Calculated properties

In2O3 (Ia-3) with Ge on 1.56% of the In sites (4.8×10²⁰ cm⁻³), periodic array of neutral dopants, site beside 6 O, at the undoped r2SCAN lattice, a competing form, moved to the site beside 6 O, site symmetry 2 / DFT-r2SCAN (remark: not checked against measurements) / relative energy with respect to the preferred configuration with site symmetry -3 0.22 eV / average bond length around Ge 1.979 angstrom / shortest Ge nearest-neighbor distance 1.916 angstrom / largest distance from Ge to a nearest neighbor 2.068 angstrom / magnitude of the Ge off-centring from the lattice site 0.00 angstrom